First-principles data

Compound	Symmetry	Method	CdHgSSe–CdHgTeSe mixing energy (R3m endmembers as reference) [meV atom⁻¹]
monoclinic ordered Cd0.5Hg0.5Te0.25S0.25Se0.5	#6	Stillinger-Weber (force field)	9.296